Computed values

Calculations on an O atom (of a hydroxyl; neighbours Ga at 1.98 Å (which has 5 O), Ga at 2.04 Å (5 O), Zn at 2.40 Å (5 O); H at 0.963 Å; 0.96 Å from the defect) at interstitial H (charge -1; as a hydroxyl; nearest metals Ga at 2.6 Å, Ga at 2.6 Å, Zn at 3.1 Å, Zn at 3.1 Å and Zn at 3.2 Å) in a-InGaZnO4 cooled at a rate of 3 × 10¹² K/s with r2SCAN (remark: such values missed their lab check; a learned potential made the glass; metals trap two of the electrons, and in HSE06 such forms are almost never as stable as charge +1; includes a lasting rearrangement of the glass) yield a quadrupole coupling C_Q of ¹⁷O of -7.65 MHz and a field-gradient asymmetry η of 0.51.
With r2SCAN, we obtain for an O atom (bonded to 2 In and 2 Zn; 3.99 Å from the defect) at interstitial H (charge +1; as a hydroxyl; nearest metals Zn at 2.3 Å, In at 2.5 Å, Zn at 2.7 Å, Zn at 2.7 Å and Zn at 2.8 Å) in amorphous indium zinc oxide with an atomic In:Zn ratio of 1:3 (remark: such values missed their lab check; a learned potential made the glass; includes a lasting rearrangement of the glass) a quadrupole coupling C_Q of ¹⁷O of 3.34 MHz and a field-gradient asymmetry η of 0.38.
Calculations on an O atom (bonded to 3 Ga; 3.19 Å from the defect) at an O vacancy holding two H (charge +2; as one H on metal and a hydroxyl; the missing O was bonded to 2 Ga and 1 Zn; nearest metals Ga at 1.7 Å, Ga at 2.1 Å, Zn at 2.2 Å, Zn at 3.3 Å and Zn at 3.5 Å) in amorphous Ga-Zn oxide (Ga:Zn = 1:1) with LAK on r²SCAN geometries (remark: such values missed their lab check; a learned potential made the glass) yield a quadrupole coupling C_Q of ¹⁷O of 4.92 MHz.
With r2SCAN, we obtain for an O atom (bonded to 2 In and 2 Ga; to 2 In and 1 Ga without the defect; 3.16 Å from the defect) at an O vacancy holding two H (charge +2; as one H on metal and a hydroxyl; the missing O was bonded to 3 Ga; nearest metals Ga at 1.8 Å, Ga at 2.4 Å, Ga at 2.8 Å, Ga at 2.9 Å and Ga at 3.1 Å) in a-InGaZnO (In:Ga:Zn = 1:4:1) (remark: such values missed their lab check; a learned potential made the glass) a quadrupole coupling C_Q of ¹⁷O of 4.29 MHz and a field-gradient asymmetry η of 0.17.
With r²SCAN with semicore states, we obtain for an O atom (bonded to 1 Ga and 2 Zn at 1.88 to 2.03 Å) in a-InGaZnO (In:Ga:Zn = 2:2:1) (defect-free, quenched sample 1) (remark: such values missed their lab check; a learned potential made the glass) a quadrupole coupling C_Q of ¹⁷O of -3.25 MHz.
Calculations on an O atom (neighbours In at 2.07 Å (which has 5 O), In at 2.10 Å (6 O), In at 2.13 Å (6 O); 2.88 Å from the defect) at an O vacancy (charge 0; the missing O was bonded to 3 In; nearest metals In at 1.9 Å, In at 2.0 Å, In at 2.3 Å, In at 3.5 Å and In at 3.8 Å) in a-InGaZnO (In:Ga:Zn = 10:1:1) with HSE06 on r²SCAN geometries (remark: such values missed their lab check; a learned potential made the glass; it may ionize in a larger cell) yield a quadrupole coupling C_Q of ¹⁷O of 6.16 MHz and a field-gradient asymmetry η of 0.26.
With r2SCAN, we obtain for an O atom (bonded to 1 In, 1 Ga and 2 Zn at 1.85 to 2.47 Å) in a-InGaZnO (In:Ga:Zn = 5:1:3) (defect-free, quenched sample 2) (remark: such values missed their lab check; a learned potential made the glass) a quadrupole coupling C_Q of ¹⁷O of -4.43 MHz and a field-gradient asymmetry η of 0.66.
With HSE06 on r²SCAN geometries, we obtain for an O atom (bonded to 2 Ga and 1 Zn at 1.88 to 2.04 Å) in a-InGaZnO (In:Ga:Zn = 1:3:2) (defect-free, quenched sample 5) (remark: such values missed their lab check; a learned potential made the glass) a quadrupole coupling C_Q of ¹⁷O of 3.26 MHz.
Calculations on an O atom (neighbours In at 2.18 Å (which has 5 O), In at 2.22 Å (5 O), In at 2.36 Å (6 O), In at 2.39 Å (5 O); 2.61 Å from the defect) at an O vacancy holding one H (charge +1; as H on metal; the missing O was bonded to 3 In and 1 Ga; nearest metals Ga at 2.0 Å, In at 2.3 Å, In at 2.4 Å, In at 2.5 Å and In at 2.9 Å) in amorphous In-Ga-Zn oxide (In:Ga:Zn = 3:1:1) with HSE06 on r²SCAN geometries (remark: such values missed their lab check; a learned potential made the glass) yield a quadrupole coupling C_Q of ¹⁷O of 2.07 MHz and a field-gradient asymmetry η of 0.20.
Calculations on an O atom (bonded to 1 In and 2 Ga; to 2 In and 2 Ga without the defect; 2.87 Å from the defect) at an O vacancy holding one H (charge +1; as H on metal; the missing O was bonded to 1 In, 1 Ga and 2 Zn; nearest metals Zn at 2.0 Å, Zn at 2.0 Å, Ga at 2.2 Å, In at 2.9 Å and Zn at 3.1 Å) in amorphous In-Ga-Zn oxide (In:Ga:Zn = 2:1:2) with HSE06 on r²SCAN geometries (remark: such values missed their lab check; a learned potential made the glass; includes a lasting rearrangement of the glass) yield a quadrupole coupling C_Q of ¹⁷O of 4.85 MHz.
With LAK on r²SCAN geometries, we obtain for an O atom (bonded to 3 Ga; 3.47 Å from the defect) at an O vacancy holding one H (charge -1; as H on metal; the missing O was bonded to 3 Ga; nearest metals Ga at 1.6 Å, Ga at 1.6 Å, Ga at 2.1 Å, Ga at 3.3 Å and Ga at 3.4 Å) in amorphous Ga2O3 (remark: such values missed their lab check; a learned potential made the glass; metals trap two of the electrons, and in HSE06 such forms are almost never as stable as charge +1) a quadrupole coupling C_Q of ¹⁷O of 5.02 MHz.
With LAK on r²SCAN geometries, we obtain for an O atom (bonded to 2 In and 1 Ga at 1.86 to 2.16 Å) in amorphous In-Ga-Zn oxide (In:Ga:Zn = 1:2:1) (defect-free, quenched sample 2) (remark: such values missed their lab check; a learned potential made the glass) a quadrupole coupling C_Q of ¹⁷O of 4.69 MHz.
Calculations on an O atom (bonded to 1 In, 1 Ga and 2 Zn; 3.81 Å from the defect) at an O vacancy holding one H (charge +1; as H on metal; the missing O was bonded to 1 In and 3 Zn; nearest metals Zn at 1.8 Å, In at 2.1 Å, Zn at 2.3 Å, Zn at 2.5 Å and Zn at 3.6 Å) in a-InGaZnO (In:Ga:Zn = 1:1:2) with LAK on r²SCAN geometries (remark: such values missed their lab check; a learned potential made the glass; the sign means little, as η is near 1) yield a quadrupole coupling C_Q of ¹⁷O of 1.89 MHz.
With LAK on r²SCAN geometries, we obtain for an O atom (bonded to 3 In and 1 Zn at 2.06 to 2.27 Å) in a-InGaZnO (In:Ga:Zn = 5:1:6) (defect-free, quenched sample 1) (remark: such values missed their lab check; a learned potential made the glass) a quadrupole coupling C_Q of ¹⁷O of -0.89 MHz.
With LAK on r²SCAN geometries, we obtain for an O atom (bonded to 1 Ga and 2 Zn; to 2 Ga and 2 Zn without the defect; 2.43 Å from the defect) at interstitial H (charge -1; as a hydroxyl; nearest metals Zn at 2.4 Å, Zn at 2.4 Å, In at 2.6 Å, In at 2.7 Å and In at 2.9 Å) in a-InGaZnO (In:Ga:Zn = 3:1:2) (remark: such values missed their lab check; a learned potential made the glass; the structure isn't a minimum in HSE06; it may ionize in a larger cell; metals trap two of the electrons, and in HSE06 such forms are almost never as stable as charge +1; includes a lasting rearrangement of the glass; the sign means little, as η is near 1) a quadrupole coupling C_Q of ¹⁷O of -3.30 MHz.
With HSE06 on r²SCAN geometries, we obtain for an O atom (bonded to 3 In and 1 Ga; 2.93 Å from the defect) at interstitial H (charge +1; as a hydroxyl; nearest metals Ga at 2.5 Å, Ga at 2.6 Å, In at 2.7 Å, In at 3.0 Å and In at 3.0 Å) in amorphous indium gallium oxide with an atomic In:Ga ratio of 1:1 (remark: such values missed their lab check; a learned potential made the glass) a quadrupole coupling C_Q of ¹⁷O of 3.20 MHz.
With r2SCAN, we obtain for an O atom (bonded to 2 Ga and 1 Zn at 1.84 to 1.94 Å) in a-InGaZnO (In:Ga:Zn = 1:3:6) (defect-free, quenched sample 3) (remark: such values missed their lab check; a learned potential made the glass) a quadrupole coupling C_Q of ¹⁷O of 5.57 MHz and a field-gradient asymmetry η of 0.05.
With r2SCAN, we obtain for an O atom (bonded to 4 In; 2.63 Å from the defect) at an O vacancy (charge +2; the missing O was bonded to 4 In; nearest metals In at 1.9 Å, In at 2.3 Å, In at 2.6 Å, In at 2.8 Å and In at 3.0 Å) in a-In2O3 (remark: such values missed their lab check; a learned potential made the glass) a quadrupole coupling C_Q of ¹⁷O of 1.69 MHz and a field-gradient asymmetry η of 0.70.
With r²SCAN with semicore states, we obtain for an O atom (bonded to 2 In and 2 Ga at 1.91 to 2.27 Å) in amorphous In-Ga oxide (In:Ga = 3:1) (defect-free, quenched sample 1) (remark: such values missed their lab check; a learned potential made the glass) a quadrupole coupling C_Q of ¹⁷O of -2.16 MHz.
Calculations on an O atom (bonded to 2 In and 2 Zn; 3.24 Å from the defect) at an O vacancy holding one H (charge -1; as H on metal; the missing O was bonded to 4 Zn; nearest metals Zn at 1.9 Å, Zn at 2.1 Å, Zn at 2.1 Å, Zn at 2.8 Å and Zn at 3.0 Å) in amorphous In-Ga-Zn oxide (In:Ga:Zn = 1:1:4) with r2SCAN (remark: such values missed their lab check; a learned potential made the glass; it may ionize in a larger cell; metals trap two of the electrons, and in HSE06 such forms are almost never as stable as charge +1) yield a quadrupole coupling C_Q of ¹⁷O of -2.90 MHz and a field-gradient asymmetry η of 0.10.
With HSE06 on r²SCAN geometries, we obtain for an O atom (bonded to 3 Ga at 1.84 to 1.95 Å) in amorphous Ga-Zn oxide (Ga:Zn = 5:1) (defect-free, quenched sample 1) (remark: such values missed their lab check; a learned potential made the glass) a quadrupole coupling C_Q of ¹⁷O of 5.48 MHz.
Calculations on an O atom (bonded to 1 Ga and 2 Zn; 2.51 Å from the defect) at interstitial H (charge -1; as H on metal; nearest metals Zn at 1.6 Å, Zn at 1.8 Å, Zn at 2.6 Å, Ga at 2.9 Å and Zn at 3.2 Å) in amorphous gallium zinc oxide with an atomic Ga:Zn ratio of 1:5 with r2SCAN (remark: such values missed their lab check; a learned potential made the glass; usually not the lowest form at this charge) yield a quadrupole coupling C_Q of ¹⁷O of 4.54 MHz and a field-gradient asymmetry η of 0.71.